DFT results

KScS₂ (space group R3̄m, no. 166) | DFT (r2SCAN) | highest LO frequency of the IR-active modes: 375 cm-1
AgHg₂BSe₄ (space group I4̄, no. 82) | HSE06 + spin-orbit coupling | intrinsic thermopower at 300 K with a scattering rate proportional to the density of states: -972 μV K⁻¹ | intrinsic thermopower at 600 K with a scattering rate proportional to the density of states: -503 μV K⁻¹ | intrinsic thermopower at 900 K with a scattering rate proportional to the density of states: -321 μV K⁻¹
InO(OH) (space group Pmn2₁, no. 31) | DFT (r2SCAN) | maximum thickness-shear-mode (TSM) coupling coefficient k²: 2.3 % | largest thin-film piezoelectric coefficient e31,f: 0.55 C m⁻² | highest piezoelectric harvester figure of merit: 3.8 GPa
BaAu₂O₄ (space group I4₁/a, no. 88) | DFT (r2SCAN) | F_vib including zero-point energy at 50 K: 58 meV atom⁻¹ | F_vib including zero-point energy at 100 K: 55 meV atom⁻¹ | F_vib including zero-point energy at 200 K: 41 meV atom⁻¹ | F_vib including zero-point energy at 298 K: 20 meV atom⁻¹ | F_vib including zero-point energy at 600 K: -84 meV atom⁻¹ | F_vib including zero-point energy at 1000 K: -277 meV atom⁻¹
S (space group P3₂21, no. 154), holes | HSE06 + spin-orbit coupling | absolute Seebeck coefficient S(T = 600 K) at doping level N = 1e+18 cm⁻³: 714 μV K⁻¹ | absolute Seebeck coefficient S(T = 600 K) at doping level N = 1e+19 cm⁻³: 516 μV K⁻¹ | absolute Seebeck coefficient S(T = 600 K) at doping level N = 1e+20 cm⁻³: 321 μV K⁻¹ | absolute Seebeck coefficient S(T = 600 K) at doping level N = 1e+21 cm⁻³: 142 μV K⁻¹
Ag₂GaAlO₄ (space group I4̄, no. 82) | DFT (r2SCAN) | C16: -0.9 GPa
NaBa₂AgO₄ (space group P4/mmm, no. 123), temp. 600 K | DFT (r2SCAN) | cubic anharmonicity of the forces at classical thermal amplitudes as a percentage of the harmonic term: 25 | Γ_4ph as a percentage of Γ_total for heat-carrying phonons: 15 | 100 × κC/(κP + κC): 13
double perovskite Sr₂MnMoO₆ (space group P2₁/c, no. 14) | r²SCAN+U | F_vib including zero-point energy at 50 K: 56 meV atom⁻¹ | F_vib including zero-point energy at 100 K: 54 meV atom⁻¹ | F_vib including zero-point energy at 200 K: 42 meV atom⁻¹ | F_vib including zero-point energy at 298 K: 22 meV atom⁻¹ | F_vib including zero-point energy at 600 K: -77 meV atom⁻¹ | F_vib including zero-point energy at 1000 K: -266 meV atom⁻¹